Computed values

With MS-B86bl, we obtain for a (001)-oriented film of Rb (approx. thickness 11 Å, In instead of the outermost Rb) (remark: doubtful) a DOS within ~0.2 eV of E_F of 1.073 states/eV per atom. Calculations on the (101) facet of Mg5Y (P4/mmm) (10.0-Å-thick slab) with r2SCAN+D3(BJ) yield a DOS within ~0.2 eV of E_F of 0.715 states/eV per atom.